Crystal; Symmetry; Functional; Result
CoIn₄; I4/mmm; r²SCAN; lowest optical-branch frequency at the BZ center (negative for an imaginary mode) 27.16 cm^-1
CdHgSe₄Zn₂; P4̄2m; Stillinger-Weber (force field); "Hill shear modulus 25.67 GPa; E_Hill 67.22 GPa; C11 88.67 GPa; C12 49.58 GPa; C13 42.61 GPa; C33 83.22 GPa"
CoGaSn; F-43m; GGA-PBEsol; formation energy -0.16 eV per atom
AsBr₂Cl₄NaRb₂; I4/mmm; MS-B86bl; calculated energy band gap 3.09 eV